crystal & space group & system & theory & remark & result \\
\hline
the reaction Ru(chd)(CO)3* → Ru(chd)(CO)2* + CO* on Ru(10-11) & - & chd: 1,3-cyclohexadiene & harmonic transition-state theory on r²SCAN+rVV10//rev-vdW-DF2 & the same calculation in rev-vdW-DF2 missed its lab check on barriers; no saddle, as the path falls straight to the products & log10 of the forward rate constant in s⁻¹ at 200 °C 9.6; log10 of the forward rate constant in s⁻¹ at 300 °C 10.2; log10 of the forward rate constant in s⁻¹ at 400 °C 10.6; base-10 logarithm of the per-site reverse rate constant in s⁻¹ at 300 °C and unit coverages 5.8; log10 of the probability of reaction per surface impingement from the gas at 300 °C 0.0 \\
a shorted capacitor of polar (Pca21) Hf0.5Zr0.5O2 (001) between Nb(110) electrodes & - & 8 cation planes thick, ordered alloy, bcc Nb strained to fit the film, abrupt single-domain model, polarization counted from cubic fluorite, polarized from bottom to top, with one O moved from the film's outermost layer into the electrode at the top interface, one per 79 Å², neutral cell, planes counted from the interface that the polarization points away from & r²SCAN+rVV10 & not checked against measurements & DOS at the Fermi level in cation layer 7 0.020 per eV per cation; DOS at the Fermi level in cation layer 8 0.24 per eV per cation \\
silylated SiO₂ (α-cristobalite, (101) face) with 2.4 –OSi(CH₃)₃ and 2.4 residual OH per nm² & - & C atom (in a molecule with no bond to the surface; bonded to 2 C and Si) of intact adsorbed SiPh(OMe)3, coverage 0.61 × 10¹⁴ cm⁻² & PBEsol ΔSCF on r²SCAN+rVV10 geometries & its lab check passed, but had no case like this; one of several forms of this termination & BE(C 1s) relative to E_vac of the surface prior to adsorption (single-line experimental calibration) 289.52 eV \\
amorphous In-Ga-Zn oxide (In:Ga:Zn = 1:3:2) & - & O atom (of a hydroxyl; neighbours Zn at 2.00 Å (which has 4 O), Ga at 2.14 Å (5 O), In at 2.46 Å (6 O); H at 0.970 Å; 0.97 Å from the defect) at interstitial H (charge -1; as a hydroxyl; nearest metals Zn at 2.7 Å, Ga at 2.7 Å, Ga at 2.9 Å, In at 2.9 Å and Ga at 3.2 Å) & LAK ΔSCF on r²SCAN geometries & a learned potential made the glass; metals trap two of the electrons, and in HSE06 such forms are almost never as stable as charge +1; without the cell's charged background, about 0.2 eV higher per unit of positive charge & core-electron binding energy shift ΔCEBE of O 1s from the O mean in the defect-free film 1.00 eV \\
tetragonal rutile SnO₂ & - & substitutional N impurity at the O site, N↑ − N↓ equivalent to 2 μB at q = +3 and 1 μB at q = +2 & HSE06 & it has rearranged away from the named sites; one charge is never the lowest (negative U); such energies were too low in their lab check & classical (Franck-Condon) emission energy for radiative electron capture at charge +3 0.51 eV; vertical absorption energy for exciting a valence band electron to the defect at charge +3 2.35 eV \\
the reaction H2* → 2 H* on Mo(110) precovered with 2.3 acac per nm² & - & 1.75 nm² cell, acac: acetylacetonate & r²SCAN+rVV10//rev-vdW-DF2 & not checked against measurements; the layer has a lower arrangement that the search missed & energy change of the surface reaction, each species adsorbed on its own -1.16 eV \\
vapour-phase ligand metathesis SiH₂(CH₃)(N(CH₃)₂) + AlH₃ → SiH₃N(CH₃)₂ + AlH₂(CH₃) & - & - & transition-state theory with Eckart tunneling on r²SCAN-D4//ωB97X-D3(BJ) & not checked against measurements & log10 of the high-pressure-limit rate constant (cm³ molecule⁻¹ s⁻¹) at 100 °C -20.2; log10 of the high-pressure-limit rate constant (cm³ molecule⁻¹ s⁻¹) at 200 °C -19.0; log10 of the high-pressure-limit rate constant (cm³ molecule⁻¹ s⁻¹) at 300 °C -18.1; log10 of the high-pressure-limit rate constant (cm³ molecule⁻¹ s⁻¹) at 400 °C -17.5 \\
Al(CH₃)₃ on Al-terminated Al₃Ti(110) with 10.0 Cl atoms per nm² preadsorbed & - & slab area 1.4 × 10⁻¹⁴ cm² per cell & rev-vdW-DF2 & this method missed its lab check on clean surfaces; the surface itself rearranges; the layer has a lower arrangement that the search missed; may include a further rebuilding of the surface & E_ads (negative if bound) -0.56 eV \\
C & Fd-3m & Ge on C's site next to interstitial H, net spin 1 μB at charge 0 and 0 μB at charge -1, in a metastable form at charge 0 & HISS & the pair isn't bound at some charges; such values missed their lab check & Franck–Condon relaxation energy in charge state 0 after a vertical transition from charge state -1 0.16 eV; mean number of phonons emitted (Huang–Rhys factor) on relaxing in charge state 0 from the charge -1 geometry 2.0; effective vibrational quantum ħΩ at charge 0 along the generalized coordinate Q between charge states 0 and -1 80 meV; Franck–Condon relaxation energy in charge state -1 after a vertical transition from charge state 0 0.18 eV; mean number of phonons emitted (Huang–Rhys factor) on relaxing in charge state -1 from the charge 0 geometry 2.1; effective vibrational quantum ħΩ at charge -1 along the generalized coordinate Q between charge states 0 and -1 86 meV \\
(011̄2) InF₃ & - & ligand transfer F* + AlCl(CH3)2 → Cl* + AlF(CH3)2, which hands Cl to a top In atom (originally bonded to 6 F; already with 1 Cl in place of as many F), periodic surface cell, 1.17 nm² in area & HSE06-D3(BJ)//r²SCAN+rVV10 & not checked against measurements & ΔE of the deepest bound state found vs. the separated reactants -2.59 eV \\
Co & Fm3̄m & interstitial S (Sᵢ) diffusion, FM state, at the energy maximum along the 3D migration path, S 4-fold coordinated to Co & RPBE & - & vibrational quantum of S for the lower of two modes orthogonal to the reaction coordinate (rigid host) 46 meV; upper local-mode energy ħω_⊥ of sulfur transverse to the path (frozen host) 63 meV \\
aminated (001) surface of monoclinic HfO₂ with 3.8 bridging NH₂ and 3.8 bridging OH groups per nm² & - & F atom (in C4F5; bonded to C; F-C 1.36 Å) of reacted hexafluorobutadiene (split into C4F5 (on O) and F (on Hf)), coverage 0.95 × 10¹⁴ cm⁻² & r²SCAN on r²SCAN+rVV10 geometries & the surface is metastable, as it has a lower form; other products may be lower & net Bader charge of the fluorine atom in the ground state -0.65 e \\
AlTa₂C & P6₃/mmc & vacancy-mediated migration of Li, replacing aluminum, with an aluminum-site vacancy as its partner & optB86b-vdW on r²SCAN geometries & the same calculation in r2SCAN missed its lab check; diffusion in real samples may be far faster & diffusion activation energy at the equilibrium vacancy concentration, bulk Al reference 3.87 eV \\
β-Si₃N₄(0001) with 6.0 NH₂/nm² and 6.0 NH/nm² & - & band of the bend of NH bonded to two B and Si (the higher in wavenumber of 2 such; one mode per cell) at the reacting site after the step N-H* + B2H6 → N-B2H5* + H2, computational cell 1.5 nm² in area & r²SCAN+rVV10 & not checked against measurements; the product may have lower forms & IR band intensity per simulation cell (electric field along the surface normal) 37 km/mol \\
bare C54-phase TiSi₂(001) & - & surface Ti atom (bonded to H and 7 Si, and to B of the adsorbate; level with the adsorbate-free surface's top heavy atom) beside intact adsorbed BH3, coverage 0.64 × 10¹⁴ cm⁻² & PBEsol ΔSCF on r²SCAN+rVV10 geometries & its lab check passed, but had no case like this; the thin slab distorts; the surface is metastable, as it has a lower form; a bond of the surface opens & Ti 2p3/2 BE shift from the substrate signal 0.50 eV \\
gaseous VO(OH)2 & - & name: dihydroxooxovanadium & binary-encounter-Bethe (BEB) theory on Hartree-Fock orbitals with an ωB97M-V threshold & not checked against measurements; its ionization threshold is unsure & ionization rate constant K_iz for Maxwellian electrons at T_e = 2 eV 8.2e-17 m³/s; ionization rate constant K_iz for Maxwellian electrons at T_e = 3 eV 8e-16 m³/s; ionization rate constant K_iz for Maxwellian electrons at T_e = 5 eV 6.4e-15 m³/s \\
periclase (MgO) & - & substitutional N impurity at the O site neighboring a substitutional Ti impurity at the Mg site, charge +2, spin 1/2, about C2v symmetry, nucleus: N with 1 Ti at 2.00 Å and 5 Mg at 2.18 to 2.25 Å, part of the defect and with the most spin & HSE06 & - & a_iso(¹⁴N) 12.9 MHz; dipolar hyperfine coupling T of ¹⁴N (A∥ = A_iso + 2T) 34.2 MHz; e²Qq/h (¹⁴N) 6.19 MHz; quadrupole asymmetry parameter 0.05; Voronoi atomic spin population ρ 0.756 electrons; integrated s spin density inside the atomic PAW sphere 0.015 electrons \\
Ag & Fm3̄m & N bound to a monovacancy, N coordinated by 5 Ag, vacancy formation energy included, N from NH₃ releasing H₂ & RPBE on rescaled r²SCAN geometries & not checked against measurements; a site further from the vacancy may bind it more & energy of solution ΔE_sol (ZPE not included) 4.85 eV; dissolution energy with r2SCAN zero-point correction 4.41 eV \\
β-Ga₂O₃ & - & substitutional F impurity at the O site neighboring a substitutional Mg impurity at the Ga site, net charge 0, O and Ga sites with O–Ga bond lengths of 1.84–1.94 Å (×3) and 1.94–2.07 Å (×6) respectively & r2SCAN & - & q_Bader(O) averaged over 2 atoms 2.2 Å from the defect center -1.34 e; Bader charge on a single O atom at 2.3 Å from the defect centre -1.35 e; Bader charge on a single O atom at 2.4 Å from the defect centre -1.35 e; Bader charge on a single Ga atom at 2.5 Å from the defect centre 2.00 e; Bader charge on a single Ga atom at 2.6 Å from the defect centre 1.94 e; Bader charge on a single O atom at 3.0 Å from the defect centre -1.29 e \\
*Ir(CH₂CHCH₂)₃ → *Ir(CH₂CHCH₂)₂(CH₂CCH₂) + *H on CH₃C*-precovered Ir(111), 5.0 CH₃C* nm⁻² & - & slab area 1.61 × 10⁻¹⁴ cm² per cell & harmonic transition-state theory on RPBE//rev-vdW-DF2 & the barrier may be too low, as DFT didn't follow the whole path; any barrier to entering the layer is left out & log10 of the reactive sticking probability at 300 °C, assuming no blocking by the layer -22.0 \\
In2O3 (Ia-3) with Zr on 1.56% of the In sites (4.8×10²⁰ cm⁻³) & - & periodic array of neutral dopants, site beside 6 O, at the undoped r2SCAN lattice, site symmetry 2, no spin-orbit coupling & TASK on r²SCAN geometries & not checked against measurements; another form is close in energy, and other methods may prefer it & root-mean-square matrix element for electron scattering by dopants, multiplied by the cell volume, at wavevector transfer 0.54 Å⁻¹ and 0.99 eV from the band edge 57 eV Å³ \\
amorphous indium gallium zinc oxide with an atomic ratio of In:Ga:Zn = 5:1:3 & - & O atom (bonded to 2 In and 2 Zn; 3.28 Å from the defect) at an O vacancy (charge +2; the missing O was bonded to 1 In, 1 Ga and 1 Zn; nearest metals Ga at 1.8 Å, Zn at 2.1 Å, In at 2.4 Å, Zn at 3.3 Å and In at 3.4 Å) & LAK on r²SCAN geometries & such values missed their lab check; a learned potential made the glass & ¹⁷O C_Q 3.03 MHz \\
gaseous Ni(MeCp)(allyl) & - & name: (allyl)(methylcyclopentadienyl)nickel & r²SCAN-D4//ωB97X-D3(BJ) & not checked against measurements; the double hybrid and the other functionals disagree; this method's vertical and adiabatic electronic energies are in an impossible order, so at least one is poor & ionisation energy (vertical) 6.69 eV \\
low-density amorphous InGaZnO₄ (4.75 g/cm³) & - & O atom (neighbours Zn at 1.82 Å (which has 3 O), In at 2.10 Å (5 O), In at 2.23 Å (5 O); 3.91 Å from the defect) at an O vacancy (charge 0; the missing O was bonded to 3 In and 1 Ga; nearest metals In at 2.0 Å, Ga at 2.0 Å, In at 2.2 Å, In at 2.5 Å and Zn at 3.5 Å), 1 eV smearing, energy calibration from the experimental ZnO peak position & r²SCAN with half a core hole & not checked against measurements; a learned potential made the glass & σ_peak (O K-edge absorption, 1st of 5 peaks) 0.83 Mb; peak absorption cross section at the oxygen K edge (2nd peak out of 5) 0.81 Mb; O K-edge absorption cross section at the 3rd of 5 peaks 0.77 Mb; maximum cross-section of the 4th of 5 peaks in the O K-edge absorption spectrum 0.51 Mb; maximum cross-section of the 5th of 5 peaks in the O K-edge absorption spectrum 0.55 Mb \\
Si₀.₅Ge₀.₅(100) decorated with OH on each dimer's Si atom and H on its Ge atom, zigzag along the row & - & band of the Mo-Cl stretch of Cl bonded to Mo (mixed with the skeletal bend at Mo bonded to Cl and three O; one mode per cell) at the reacting site after the step O-H* + MoO2Cl2 → O-MoO2Cl* + HCl, computational cell 1.2 nm² in area & rev-vdW-DF2 & not checked against measurements; one random arrangement of the alloy; the product may have lower forms & IR band intensity per simulation cell (electric field along the surface normal) 34 km/mol \\
wurtzite ZnO doped with 8.33% Cd on the cation sites & - & (0001) film, -3% biaxial strain, one Zn₄₄Cd₄O₄₈ SQS & PBEsol & not checked against measurements; the gap is narrow, which makes responses unsure & thickness coupling coefficient kt² 3.5 % \\
bare GaAs(110) & - & etch step *AsH2 + *AsH → *As + AsH3(g) (AsH3 forming from AsH2 and a neighbouring AsH; once the site has reacted with 3 HBr), 1.35 nm² cell & r²SCAN+rVV10 & the initial surface may have a lower form & ZPE correction to the activation barrier -0.07 eV \\
ordered Hf₀.₅Zr₀.₅O₂ & Pc & substitutional Si impurity at the Hf site neighboring a substitutional Si impurity at the Hf site, polar orthorhombic phase, Hf and Zr in alternate (001) planes, charge +1, spin 1/2, about C1 symmetry, nucleus: O with 1 Si at 1.65 Å and 2 Zr at 2.18 to 2.34 Å, 2.56 Å from the atom with the most spin & r²SCAN on HSE06 geometries & a lower, rearranged state exists & eQV_zz/h at the ¹⁷O nucleus -4.03 MHz; Voronoi atomic spin population ρ 0.066 electrons \\
a single Ta adatom on monolayer MoSe2 & - & - & HSE06+D3(BJ)//r²SCAN+rVV10 & the same calculation in r2SCAN+rVV10 missed its lab check on metal adatoms; the adatom is metastable, as it's lower once it enters or rearranges the surface & atomic adsorption energy with respect to the isolated atom (negative means binding) -2.520 eV \\
a-GaZnO (Ga:Zn = 1:5) & - & Zn atom (neighbours O at 1.86 and 1.92 Å; H at 1.67 and 2.10 Å; nearest metal Zn at 2.82 Å; 1.59 Å from the defect) at an O vacancy holding two H (charge 0; as two H on metals; the missing O was bonded to 1 Ga and 3 Zn; nearest metals Zn at 1.6 Å, Ga at 2.0 Å, Zn at 2.2 Å, Zn at 2.3 Å and Ga at 3.3 Å) & HSE06 ΔSCF on r²SCAN geometries & not checked against measurements; a learned potential made the glass & core-electron binding energy shift ΔCEBE of Zn 2p from the Zn mean in the defect-free film 0.68 eV \\
interstitial hydrogen close to the interface of o-Hf₀.₅Zr₀.₅O₂(100) with amorphous Al₂O₃ & - & 0.2 Å into the orthorhombic Hf0.5Zr0.5O2 from interface 2, bonded to 1 O at charge +1, bonded to 1 Al at charge -1, Fermi level at the VBM of orthorhombic Hf0.5Zr0.5O2, against H2 molecules & HSE06 & one site in one model; its depth differs with its charge; not checked against measurements & formation energy of the defect with charge q = -1 4.61 eV \\
hexagonal wurtzite Zn₀.₆₇Mg₀.₃₃O with 4.17% anion-site Se doping & - & fully relaxed, single Zn₃₂Mg₁₆O₄₆Se₂ SQS, single domain & HSE06 & not checked against measurements & piezoelectric tensor element e33 1.34 C/m2; piezoelectric tensor element e31 -0.56 C/m2; piezoelectric tensor element e15 -0.41 C/m2; piezoelectric modulus e31,f of a laterally clamped film -1.23 C/m2 \\